DFT results

layered LiCoO2 in R-3m | r²SCAN+rVV10 | mass density 5.17 g/cc | ΔE vs. competing phases -54 meV/atom | cohesive energy 4.87 eV per atom [experimental value: density = 5.03 g/cm³]